Computed values

Calculations on bulk diffusion of F in Cu with RPBE (remark: the same calculation in r2SCAN missed its lab check) yield an energy of the substitutional F above the most stable state of F there of 0.00 eV, an energy of the pair of substitutional F and a vacancy on Cu sites above the most stable state of F there of 0.40 eV and an energy of the interstitial F above the most stable state of F there of 0.87 eV.

With HSE, we obtain for the Y_Al-Y_Al associate in alpha-aluminum oxide (ground-state structure at each charge state q) (remark: the supercell may bias an open shell's anisotropy; not checked against measurements) a lowest principal value of the elastic dipole (positive if it expands the crystal) (charge -1, Fermi level at the valence band top) of 29.4 eV, a middle principal value of the elastic dipole (positive if it expands the crystal) (charge -1, Fermi level at the valence band top) of 51.6 eV and a highest principal value of the elastic dipole (positive if it expands the crystal) (charge -1, Fermi level at the valence band top) of 60.1 eV.

With r²SCAN+rVV10, we obtain for the band of the wag of CH2 bonded to C and Ir (mixed with the rock of CH3 bonded to C; 2 modes per cell) at the reacting site after the step ZnEt* → Zn* + Et* (earlier: ZnEt2 dissociates at its bond to Et) on pristine Ir(111) (A_cell = 1.0 nm²) (remark: not checked against measurements; noisy force constants; the product may have lower forms) an infrared intensity (per cell, field normal to the surface) of 4.9 km/mol.

Calculations on a Ga atom (bonded to 5 O; 2.29 Å from the defect) at an O vacancy (charge 0; the missing O was bonded to 4 Ga; nearest metals Ga at 2.0 Å, Ga at 2.1 Å, Ga at 2.3 Å, Ga at 2.3 Å and Ga at 3.1 Å) in amorphous Ga2O3 (a-Ga2O3) with LAK on r²SCAN geometries (remark: such values missed their lab check; a learned potential made the glass) yield a quadrupole coupling C_Q of ⁷¹Ga of -19.6 MHz.

Calculations on a complex of one oxygen vacancy and 2 fluorine atoms near the interface of orthorhombic-phase Hf0.5Zr0.5O2(100) on amorphous Al2O3 (a-Al2O3 side of interface 1, d = 0.0 Å) with r²SCAN (remark: one site in one model; the glass itself may hold the carrier; includes a wider rearrangement of the stack; involves a charge at which the stack's own anions bond to each other; the same calculation in HSE06 missed its lab check) yield a transition level above valence band of orthorhombic Hf0.5Zr0.5O2 (+2/0) of 0.70 eV.

With rev-vdW-DF2, we obtain for an ordered monolayer of the alkyne C8H6 (R-C≡CH → RCC* + ½ H2, R = phenyl) on clean platinum (111) surface (surface density 3.75 molecules per nm², 1 in each cell) (remark: this kind of calculation missed its lab check) a monolayer thickness (from the uncoated surface's top atom to the molecules', not counting H) of 6.0 Å.

With ωB97M-V/SMD//B3LYP-D4, we obtain for the aqueous cleavage of the Si-Si bond of SiF3-SiH(SiH3)2 (a cluster model of silicon) by HF2⁻ (3 further explicit waters, etchant at 1 mol/L, associative path) (remark: this method missed its lab check) a gas-phase electronic part of the Gibbs energy barrier at 25 °C of 101.2 kJ/mol, a continuum solvation part of the Gibbs energy barrier at 25 °C of -65.6 kJ/mol, a zero-point part of the Gibbs energy barrier at 25 °C of 1.2 kJ/mol, a thermal enthalpy part of the Gibbs energy barrier at 25 °C of -5.0 kJ/mol and an entropic (-TΔS) part of the Gibbs energy barrier at 25 °C of 12.7 kJ/mol.

With harmonic transition-state theory on optB88-vdW//rev-vdW-DF2, we obtain for the RuO4* → RuO3* + O* reaction on CH3-precovered (7.2 CH3/nm²) RuSi(110) of CsCl type with Ru/Si termination (lateral cell area: 0.97 nm²) (remark: the same calculation in rev-vdW-DF2 missed its lab check on clean surfaces' barriers; the surface itself rearranges; no saddle, and the path may rise further; may be too fast, as any rise to the separated fragments isn't counted) a log10 of the reaction probability per collision from the gas (300 °C, if the layer doesn't block it) of 0.0.

With r²SCAN on HSE06 geometries, we obtain for Y on Zr's site next to interstitial H in ZrSiO4 [I41/amd] (charge -1, spin 1/2, about C1 symmetry, nucleus: Si with 4 O at 1.59 to 1.68 Å, 3.9 Å from the atom with the most spin) (remark: this charge is never the stable one) a net spin on the atom (in its Voronoi cell) of 0.001 electrons.

Calculations on a CuInP2S6-type CuLaP2Se6 monolayer (antipolar state, polarization alternating row by row of cells, polar form's lattice parameters) with r²SCAN (remark: not checked against measurements) yield an energy relative to the polar form of -166.00 meV per 10-atom cell.

With ωB97M-V/SMD//B3LYP-D4, we obtain for transition state 3 for aqueous-phase rupture of the Si–N bond by HF2⁻ in a SiF3-NHSiF3 cluster representing silicon nitride (3 further explicit waters, etchant at 1 mol/L, associative path; at this point: Si-F forms and 2 H transfers) a Si-N Wiberg bond order (bond to the leaving group) of 0.68, an intrinsic atomic orbital charge on the central Si of 1.98 e, an intrinsic atomic orbital charge on the leaving N of -1.21 e and a Si-F Wiberg bond order (forming bond) of 0.11.

Calculations on a free-standing (001) film of 2 cation layers cut from antipolar orthorhombic (Pbca) Hf0.5Zr0.5O2 (indexed on a 10.0 × 5.2 × 5.1 Å cell, Hf and Zr in alternate planes, bare) with r²SCAN+rVV10 (remark: not checked against measurements; the film left that phase as it relaxed, and what it became depends on the search) yield a mean bond length in cation layer 1 (counted from the surface, mean of both faces) of 2.037 Å.

With r²SCAN+rVV10//rev-vdW-DF2, we obtain for the reaction SiI2OCH(CH3)2* → CH3CH(CH3)O* + SiI2* on Si/Ti-terminated C54-TiSi2(131) (axes a < b < c) (remark: the same calculation in rev-vdW-DF2 missed its lab check; further bonds break past the saddle) an activation barrier from the adsorbed reactant of 0.62 eV.

With r²SCAN molecular dynamics, we obtain for one impact of a neutral 5 eV H atom on non-crystalline SiO2 with Si-CH3 groups at 4.1 per nm² (perpendicular incidence, aimed 0.1 Å off the highest Si atom, path 1.28 Å from H (1.7 Å above the top) and 1.40 Å from C (0.8 Å above the top), substrate at 0 K, depths from the host's highest atom, positive downward, negative above) (remark: one trajectory, not a mean; a learned potential made the glass) a gain in potential energy (at 0.3 fs) of -0.01 eV, a gain in potential energy (at 2.3 fs) of -0.01 eV, a gain in potential energy (at 4.4 fs) of 0.03 eV, a gain in potential energy (at 6.4 fs) of 0.26 eV, a gain in potential energy (at 8.5 fs) of 0.77 eV and a gain in potential energy (at 10.7 fs) of 1.33 eV.

Calculations on BH2 on Mo(110) with 6.2 preadsorbed I atoms per nm² (lateral cell area: 1.12 nm²) with RPBE//rev-vdW-DF2 (remark: the same calculation in rev-vdW-DF2 missed its lab check on clean surfaces) yield a formation energy (against BH3(g) and H2(g)) of -1.17 eV and a change in adsorption energy from the clean surface (positive if weaker) of 0.88 eV.

With HSE06 on r²SCAN geometries, we obtain for a Ga atom (bonded to 5 O at 1.88 to 2.00 Å) (the higher in coupling of 2 such) in amorphous In-Ga oxide (In:Ga = 1:5) (defect-free, quenched sample 4) (remark: such values missed their lab check; a learned potential made the glass) a quadrupole coupling C_Q of ⁷¹Ga of 8.7 MHz.

With r²SCAN on r²SCAN+rVV10 geometries, we obtain for reacted HCOOH (split into OH (on Si) and CHO (on N and Si)) on clean β-Si3N4(0001) surface (θ = 0.67 nm⁻²) (remark: the surface is metastable, as it has a lower form; other products may be lower) a shift of the vacuum level by the adsorbate (relative to the adsorbate-free surface) of -0.15 eV.

With ωB97X-D3(BJ), we obtain for the reactant complex of the gas-phase abstraction Ti(CH3)Cl3 + OH → Ti(CH2)Cl3 + H2O (doublet) an entropy at 298 K and 1 bar relative to the separated reactants of -121.4 J/(mol K), a Ti-O distance (additional bond between the two reactants) of 1.76 Å, a Ti-O Mayer bond order (additional bond between the two reactants) of 1.17, a total Hirshfeld charge on the first reactant's atoms of 0.12 e and a net spin population on the first reactant's atoms of 1.00.

With r²SCAN, we obtain for a C vacancy near the interface of SiO2 on 4H-SiC(1-100) (2.1 Å into the 4H-SiC from interface 2, at a site bonded to 4 Si) (remark: one site in one model; the same calculation in HSE06 missed its lab check) an effective correlation energy U (charge -1) of 0.34 eV.

With HSE06 on r²SCAN geometries, we obtain for a Ga atom (bonded to 4 O; to 5 O without the defect; 2.28 Å from the defect) at an O vacancy holding two H (charge +2; as one H on metal and a hydroxyl; the missing O was bonded to 2 In and 2 Ga; nearest metals Ga at 2.0 Å, In at 2.3 Å, Ga at 2.3 Å, In at 3.0 Å and In at 3.3 Å) in amorphous In-Ga-O with In:Ga = 1:1 (remark: such values missed their lab check; a learned potential made the glass; the sign means little, as η is near 1) a quadrupole coupling C_Q of ⁷¹Ga of -18.4 MHz.

Calculations on a surface O atom (bonded to 2 Hf, and to Hf of the adsorbate; 0.2 Å below the adsorbate-free surface's top heavy atom) beside intact adsorbed Hf(NMe2)4 on fluorinated monoclinic HfO2(001), with 7.6 bridging F per nm² (coverage 0.95 per nm²) with r²SCAN ΔSCF on r²SCAN+rVV10 geometries (remark: its lab check passed, but had no case like this; one of several forms of this termination; the surface is metastable, as it has a lower form) yield a core-level O 1s binding energy (from the vacuum level of the adsorbate-free surface, calibrated to one measured line) of 536.18 eV, a core-level O 1s binding-energy shift (relative to the substrate's own line) of -0.26 eV, an initial-state part of the O 1s shift (relative to the substrate's own line) of -0.36 eV and a final-state (screening) part of the O 1s shift (relative to the substrate's own line) of 0.10 eV.

With r²SCAN, we obtain for the O_C-V_C associate in 4H-silicon carbide (on a hexagonal C lattice site and a quasi-cubic C lattice site, respectively, total spin moment 1 μB in the +3 charge state and 0 μB in the +2 charge state) (remark: one charge is never the lowest (negative U); the pair isn't bound at some charges; one charge would lose its carrier to a band; such values missed their lab check) an emission width at 0 K (electron capture at charge +3) of 0.42 eV.

Calculations on an ordered monolayer of the carboxylic acid C13H23F3O2 (R-COOH → RCOO* + ½ H2, R = 12,12,12-trifluorododecyl) on clean gold (111) surface (surface density 4.58 molecules per nm², 1 in each cell) with optB88-vdW on rev-vdW-DF2 geometries (remark: not checked against measurements; without the herringbone reconstruction) yield a reaction energy per molecule (from the uncoated surface and the gas, negative if favourable) of -1.25 eV.

With ωB97M-V/C-PCM//B3LYP-D4, we obtain for the aqueous-phase reaction of HF2⁻ with Ge(GeH3)(OH)2-GeH3 (Ge cluster model) that breaks the Ge-Ge bond (1 M etchant, 6 more waters treated explicitly, associative channel) (remark: this method missed its lab check) a Gibbs energy of the reactant complex relative to the separated reactants (25 °C) of 10.8 kJ/mol, a Gibbs energy of the first transition state relative to the separated reactants (Ge-F forms and 2 H transfers, 25 °C) of 62.6 kJ/mol, a Gibbs energy of the first intermediate relative to the separated reactants (adduct, 25 °C) of 38.1 kJ/mol, a Gibbs energy of the second transition state relative to the separated reactants (Ge-Ge breaks, 25 °C) of 121.1 kJ/mol, a Gibbs energy of the second intermediate relative to the separated reactants (with the bond broken and a new group on the center, 25 °C) of 110.3 kJ/mol and a Gibbs energy of the product complex relative to the separated reactants (25 °C) of 8.1 kJ/mol.